Calculated properties

At the DFT-r2SCAN level, Al3CuSc3Si2 (P-62m, #189) shows a resistivity ρ at 300 K of 29.6 micro-ohm cm.
At the DFT-r2SCAN level, CMgTa2 (P63/mmc, #194) shows a resistivity ρ at 300 K of 32.7 micro-ohm cm.